Calculated properties

Calculations on NO* on Ru(10-11) with r2SCAN+rVV10//rev-vdW-DF2 (remark: the same calculation in rev-vdW-DF2 missed its lab check) yield an E_ads (negative if bound) of -3.19 eV and an E_f [NH₃(g)/H₂O(g)/H₂(g) reference] of 1.27 eV.
Calculations on N replacing O (N_O) in bixbyite In₂O₃ in Ia-3, #206 (charge 0, spin 1/2, about C1 symmetry, nucleus: O with 4 In at 2.15 to 2.25 Å, 2.89 Å from the atom with the most spin) with DD-PBE0 on HSE06 geometries yield a ¹⁷O hyperfine coupling (A_xx + A_yy + A_zz)/3 of -6.45 MHz, an anisotropic ¹⁷O hyperfine coupling constant b (A∥ = a + 2b) of -6.43 MHz, an electric quadrupole interaction constant eQV_zz/h of O-17 of 2.33 MHz and a Voronoi atomic spin population ρ of 0.034 electrons.
With ωB97M-V/SMD//B3LYP-D4, we obtain for the intermediate state in Ga-Sb bond cleavage by HBr(aq) in GaSb modeled as the cluster Ga(OH)₂(H₂O)-SbH₂ (3 further explicit waters, etchant at 1 mol/L, its parts already together, direct path with no adduct; at this point: with the bond whole and no new group other than water on the metal) a Wiberg bond index of the Ga–Sb bond to the leaving group of 0.72, a charge of the central Ga in Knizia's intrinsic atomic orbital scheme of 1.14 e and an IAO charge on the leaving Sb of 0.67 e.
Calculations on Cl at a vacancy trap on the Ti sublattice of TiAl₃ in I4/mmm, #139 (Cl next to 3 Ti and 9 Al, one Al atom moved from its own site to a site of Ti, including the vacancy's formation, Cl taken from HCl with release of H2, removed Ti referred to the pure element) with RPBE on rescaled r2SCAN geometries (remark: not checked against measurements) yield a solution energy E_sol excluding zero-point energy of 4.03 eV and a solution energy E_sol with r²SCAN ZPE of 4.03 eV.
Calculations on an In atom (bonded to 5 O and 1 H; to 6 O without the defect; 1.89 Å from the defect) at an O vacancy holding two H (charge 0; as two H on metals; the missing O was bonded to 2 In and 1 Ga; nearest metals Ga at 1.8 Å, In at 2.1 Å, Zn at 3.0 Å, In at 3.2 Å and Zn at 3.4 Å) in amorphous In-Ga-Zn-O (In:Ga:Zn = 5:1:6) with r²SCAN (remark: such values missed their lab check, which had only other elements; a learned potential made the glass; includes a lasting rearrangement of the glass) yield a C_Q(¹¹⁵In) of 142 MHz and an asymmetry parameter of the nuclear quadrupole interaction of 0.41.
With HSE06 ΔSCF on r2SCAN+rVV10 geometries, we obtain for a surface C atom (bonded to 3 H, and to C of the adsorbate; 1.6 Å above the adsorbate-free surface's top heavy atom) beside reacted EtCOOH (turned into C4H9O2 (with CH3 from the slab, on Si)) on amorphous SiO2 with 4.1 Si-CH3 per nm² (coverage 0.69 per nm²) (remark: its lab check passed, but had no case like this; one small patch, and a learned potential made the glass; other products may be lower) a BE(C 1s) relative to E_vac of the surface prior to adsorption (single-line experimental calibration) of 289.94 eV.
With r2SCAN+rVV10, we obtain for a freestanding (100)-oriented ZrO₂ thin film 2 cation layers thick, cut from the ferroelectric orthorhombic Pca2_1 phase (polar axis c, with 2 × (O replaced by 2 F) on each face per 26 Å² cell) (remark: the same calculation in HSE06 missed its lab check; the k-mesh can miss a band edge) an ionisation energy from the bulk band edge (mean of both faces) of 9.62 eV.
Calculations on the Si–Cd pair (neutral atoms, isolated) (lowest electronic state found, relative to the separate atoms) with scalar-relativistic PBE0 (remark: not checked against measurements) yield a pair interaction energy at an interatomic distance of 1.1 Å of 68.03 eV, a pair interaction energy at an interatomic distance of 1.2 Å of 44.19 eV, a pair interaction energy at an interatomic distance of 1.3 Å of 29.23 eV, a pair interaction energy at an interatomic distance of 1.4 Å of 19.51 eV, a pair interaction energy at an interatomic distance of 1.5 Å of 12.99 eV and a pair interaction energy at an interatomic distance of 1.6 Å of 8.520 eV.
Calculations on an In atom (neighbours O at 2.07, 2.12, 2.13, 2.14 and 2.36 Å; nearest metal Zn at 3.20 Å; 2.57 Å from the defect) at an O vacancy (charge +2; the missing O was bonded to 1 In, 1 Ga and 1 Zn; nearest metals Zn at 2.3 Å, In at 2.6 Å, Ga at 2.7 Å, Zn at 3.2 Å and In at 3.4 Å) in amorphous InGaZnO4 with HSE06 on r2SCAN geometries (remark: such values missed their lab check, which had only other elements; a learned potential made the glass) yield a C_Q(¹¹⁵In) of -162 MHz and an asymmetry parameter of the nuclear quadrupole interaction of 0.70.
With HSE06 on r2SCAN+rVV10 geometries, we obtain for polar orthorhombic (Pca21) Hf0.5Zr0.5O2 with Y on 3.12% of the cation sites, Sc on 3.12% of the cation sites and compensating vacancies on 1.56% of the O sites (stress-free, one quasi-random Hf15Zr15YScO63 cell, uniform polarization reversal with the polar and spacer layers swapping roles) (remark: not checked against measurements; the band's highest image may be no saddle; may be too low, as this method's own top may lie elsewhere; another path to the same state is lower) a polarization reversal barrier of 43.2 meV per formula unit.
With r2SCAN-D4//ωB97X-D3(BJ), we obtain for the gas-phase dissociation WOF4(NHMe2) → WF4(NHMe2) + O (remark: not checked against measurements) a bond strength (BDE, 0 K) of 7.67 eV.
Calculations on the gas-phase electron-impact dissociative ionization AlCl₂Br + e⁻ → Br⁺ + AlCl₂ + 2e⁻ with B2GP-PLYP-D3(BJ)//ωB97X-D3(BJ) (remark: not checked against measurements) yield a thermochemical threshold at 0 K of 15.87 eV.
Calculations on the gas-phase dissociative electron attachment e⁻ + CFBrI → CBrI + F⁻ with r2SCAN-D4//ωB97X-D3(BJ) (remark: not checked against measurements) yield a thermochemical threshold at 0 K of 1.16 eV.
Calculations on the reactant complex of the gas-phase ligand exchange Pt(MeCp)(CH3)3 + AlI3 → Pt(MeCp)(CH3)2I + Al(CH3)I2 (singlet) with r2SCAN-D4//ωB97X-D3(BJ) (remark: not checked against measurements) yield a H_rel (298 K, separated reactants as zero) of -94.1 kJ mol⁻¹.
With transition-state theory on r2SCAN+rVV10, we obtain for the reaction Hf(OtBu)4 → C16H35HfO4* + H* (by C-H scission; Hf(OtBu)4 = tetrakis(tert-butoxo)hafnium) at a full inhibitor layer of ethanol (bound by EtOH → C2H5O* + ½ H2; 6.7 per nm²), less one molecule per cell, on bare (110) face of tungsten (1.48 nm² cell, gas at 10 Pa) (remark: not checked against measurements; an unconfirmed saddle; assumes that the H is carried off; the inhibitors move aside, over an unknown barrier; the reference layer relaxed to a lower form; with estimated vibrations) a log10 of the net rate per site in s⁻¹ at 150 °C, ignoring competing reactions of -18.3, a log10 of the net rate per site in s⁻¹ at 250 °C, ignoring competing reactions of -16.2 and a log10 of the net rate per site in s⁻¹ at 350 °C, ignoring competing reactions of -14.7.
Calculations on the gas-phase reaction Pd(iPr-amd)2 + H2O → Pd(OH)(iPr-amd) + HiPr-amd (iPr-amd: N,N'-diisopropylacetamidinato) with ωB97M(2)//PBE0-D3(BJ) (remark: not checked against measurements) yield a reaction enthalpy ΔH_r at T = 298 K of 118.3 kJ mol⁻¹.